Computed values

Formula; Symmetry; Functional; DOS within ~0.2 eV of E_F [states/eV per atom]
LaAgGa2Al; I-4m2; LDA; 0.242